Simulation summary

Task: estimate the r2SCAN+rVV10 result for the band of the wag of NH2 bonded to Si (3 modes per cell) at the reacting site before the step N-H* + SiMe3(NMe2) → N-SiMe3* + HNMe2 on Si(100)-(2×1), with one NH2 and one H on each dimer, and every NH2 on the same side of the row (1.2 nm² cell).
Answer: harmonic freq. (intensity-weighted avg.) 532 1/cm and harmonic frequency of the deuterated isotopologue (D replacing H) 429 1/cm